Calculated properties

Crystal, Space group, Case, Functional, Remark, Result, measured
Sb2GaAs3, P3m1, -, PBEsol, -, mean atomic volume 29 Å^3/atom, -
rhombohedral CuFe, R-3m, -, PET-OMat-S (machine-learned potential), without LO-TO splitting, ω_max(Γ) 269 cm⁻¹, -
monoclinic NiCo2RuSi8, Cm, -1% uniaxial strain along [001], PBEsol, -, largest Ru–ligand distance in the first coordination shell 2.433 Å; strain averaged over the two transverse directions 0.372 %, -
rhombohedral GeSi2N4, R3m, -, HSE06@PBE, -, calculated bandgap energy 3.7 eV, -
rhombohedral AgLaO2, R-3m, -, r2SCAN, -, calculated E_g (direct) 3.448 eV, -
W2SSe3, P-3m1, P-3m1 order with 20% unlike pairs, HSE06@PBE, -, calculated bandgap energy 1.1 eV, -
orthorhombic NbIr2RuO8, Imm2, -, RPBE, -, calculated bandgap energy 0.0 eV, -
orthorhombic TiSiO4 (titanium orthosilicate), Cmmm, -, PBEsol, -, mean atomic volume 9 Å^3/atom, -
wurtzite aluminum nitride, P6_3mc, +1.12% shear strain between [1-100] and [0001], PBE, -, E_strained − E_unstrained 0.467 meV/atom; shear stress 1.258 GPa, -
cubic ZrO2, Fm-3m, -, PBEsol, -, formation energy per atom -3.5 eV atom⁻¹, "ZrO2 (α, monoclinic, P21/c): formation enthalpy -263.04 kcal/mol (single crystal, 298.15 K)"
rhombohedral InCuI4, R-3m, "+3% biaxial strain in the (0001) plane, other dimensions held", PBE+D3(BJ), doubtful, density of states within about 0.4 eV of the Fermi energy 0.855 states/eV per atom, -
CdNi2O4, Fd-3m, no spin, PBE+U, doubtful, density of states within about 0.4 eV of the Fermi energy 0.771 states/eV per atom, -
BaPbZr2O6, Pmm2, +1% biaxial strain in the (001) plane, PW91, -, E_strained − E_unstrained 2.411 meV/atom; average in-plane stress (tensile positive) 2.615 GPa, -
PtSn2S4Se2, -, freestanding sheet, PBE, -, lattice parameter a 3.727 Å; unit-cell edge length b 19.23 Å; ⟨d_NN⟩ 2.503 Å; separation of the outermost nuclei along the surface normal 3.015 Å; shortest Se–X distance (X in the first shell) 2.531 Å; largest Se–ligand distance in the first coordination shell 2.714 Å, -
tetragonal ordered Ba0.8Ca0.2SnO3, P4/mmm, -, rigid-ion Morse (force field), -, lowest Γ-point phonon frequency excluding acoustic modes (imaginary reported as negative) -51.96 cm⁻¹, -
Hf3Al3C5, P63/mmc, at 5 GPa, PBEsol, -, mean atomic volume 11 Å^3/atom, -